When manganese on a lattice site in diamond cubic Si (Fd-3m, no. 227) (S = 1 center with charge +1, pseudo-Td symmetry) is calculated with HSE06 hybrid DFT (remark: may be spin-contaminated), the total spin-up minus spin-down population of the Mn atoms is 4.03 electrons and the total spin-up minus spin-down population of the Si atoms is -2.03 electrons.

We ran DFT-LDA on polar orthorhombic (Pca21) HfO2 with Zr on 25% of the cation sites, with the dopants filling adjacent cation planes in turn, normal to the polar phase's b axis (stress-free, Hf24Zr8O64 cell, lowest unconstrained path found for polarization reversal in 32 formula units) (remark: not checked against measurements) and found that its ferroelectric switching barrier is 60.7 meV per formula unit.